Calculated properties

- Ti-site Al at the (113) twin boundary in the C54 phase of TiSi2, substituting on the most open Ti site, one solute atom per 0.72 nm², with a the shortest axis and c the longest: DFT (r2SCAN) (remark: not checked against measurements) segregation energy relative to a substitutional site in bulk TiSi2 (negative = favorable segregation) -0.83 eV
- isolated slab with 8 metal-atom layers built from bulk P21/c ZrO2 in the (111) orientation, 4 H2O adsorbed on each surface per 49 Å² cell: PBEsol on r²SCAN+rVV10 geometries (remark: the same calculation in r2SCAN+rVV10 missed its lab check) γ_surf (mean of both faces, relative to the crystal and free H2O at 0 K) -0.2 J/m², E_ads per H2O on the clean slab (negative if exothermic) -1.167 eV
- Ru2Al3 [No. 139]: LAK (remark: not checked against measurements) total Fermi surface area, summed over both spins 17.9 Å⁻², average carrier speed at the Fermi level 6.74 ×10⁵ m/s, electronic density of states at the Fermi energy, N(E_F) 0.229 states/(eV atom)
- clean Si(001)-2×1, band of the bend of SiH bonded to three Si (2 modes per cell) at the reacting site after the step SiH4(g) → SiH3* + H* (at the two atoms of one dimer (bare Si and bare Si)), 2.4 nm² cell: DFT (PBEsol) (remark: the product may have lower forms) intensity-weighted average harmonic wavenumber 581 cm^-1
- rutile-phase TiO2, (100) film strained 50% of the way to the lattice of RuO2, space group Pnn2, the ideal rutile cell's axes, single domain at 0 K and fixed strain: DFT-LDA (remark: the same calculation in r2SCAN+rVV10 missed its lab check; functionals disagree on how polar it is; the cell is polar, so this may be a frozen ferroelectric's response; undoped rutile TiO2 comes out much too soft) mean static relative permittivity 560, out-of-plane static dielectric constant 294, ε_s along a 294, static dielectric tensor component ε_bb 258, static dielectric constant along c 1120
- clean (110) surface of tungsten, MoCl5 adsorbed on a full inhibitor layer of acetic acid (bound by AcOH → C2H3O2* + ½ H2; 7.4 per nm²), less one molecule per cell,, in-plane cell area 1.48 nm², pressure of the gas 10 Pa: transition-state theory on rev-vdW-DF2//r²SCAN+rVV10 (remark: not checked against measurements; each molecule is taken to wait as the bound ion; the adsorbed precursor is ionized, so this holds only at about one per cell; with estimated vibrations) log10 θ_eq of the intact molecule at 400 °C, neglecting reactions -1.4
- gas-phase dissociative electron attachment e⁻ + VCp → V + Cp⁻: CCSD(T)//ωB97X-D3(BJ) (remark: not checked against measurements; a ground state's spin is unsure) thermochemical onset at 0 K 1.91 eV
- clean Si(001)-2×1, reaction SiH2Cl2(g) → SiHCl2* + H* (dissociative adsorption) at neighbouring atoms of two dimers in one row (bare Ge and bare Ge), 2.36 nm² cell: transition-state theory on RPBE//r²SCAN+rVV10 (remark: r2SCAN+rVV10 missed its lab check on barriers; a state with two lone dangling bonds may have a lower, spin-polarized form) base-10 logarithm of the per-site rate (s⁻¹, per free site) of barrier crossing from the gas at 1 Torr and 400 °C -4.3, base-10 logarithm of the per-site rate (s⁻¹, per free site) of barrier crossing from the gas at 1 Torr and 600 °C -3.0, base-10 logarithm of the per-site rate (s⁻¹, per free site) of barrier crossing from the gas at 1 Torr and 800 °C -2.1, base-10 logarithm of the per-site rate (s⁻¹, per free site) of barrier crossing from the gas at 1 Torr and 1000 °C -1.5
- pseudomorphic Ru on Ir(100): DFT (PBEsol) (remark: the same calculation in r2SCAN+rVV10 missed its lab check on wetting) ΔE per atom for adding monolayer 1 from unstrained bulk metal (< 0 for wetting) 0.18 eV, differential formation energy per atom of monolayer 2 (reference: unstrained bulk metal) 0.03 eV, differential formation energy per atom of monolayer 3 (reference: unstrained bulk metal) 0.14 eV, formation energy of the first monolayer per unit area, from the bulk metal and the bare substrate 0.40 J/m², monolayer binding energy per adatom, relative to atoms in vacuum, for the first ML (> 0 if bound) 7.59 eV, energy per atom to bury the first monolayer beneath the top substrate layer -0.33 eV
- gas-phase dissociative ionization e⁻ + GaBr3(OMe2) → GaBr3⁺ + Me2O + 2 e⁻: r²SCAN-D4//ωB97X-D3(BJ) (remark: not checked against measurements) thermochemical onset at 0 K 11.15 eV
- beta-Si3N4 [No. 176], Ga incorporated on the Si sublattice, q = -1, defect density 1×10²⁰ cm⁻³, without phonon-carrier scattering, orientational average: PBEsol (partly with r²SCAN force constants) + T-matrix and Boltzmann transport (remark: the same calculation in r2SCAN missed its lab check on dopants that give free carriers; the defect's scattering is probably a little low; this method makes the pure crystal's conductivity far too high) lattice contribution to the thermal conductivity at 200 K 112 W/m-K, lattice contribution to the thermal conductivity at 400 K 61.2 W/m-K, lattice contribution to the thermal conductivity at 600 K 43.3 W/m-K
- glassy InGaZnO4, reaction In-O + H2O → In-OH + H-O of one molecule with one In-O bond, one scissile bond of 2.13 Å picked for a low-energy TS, attacked In centre bearing 5 O, departing O bearing 1 Ga and 2 In at 94° and 120° to the scissile bond: PBE0-D3(BJ) on r²SCAN+rVV10 geometries (remark: not checked against measurements; a learned potential made the glass; other bonds change too; the search is unsure in glasses with a metal) initial-state energy (molecule next to the bond) referenced to the free gas and the bare glass -0.62 eV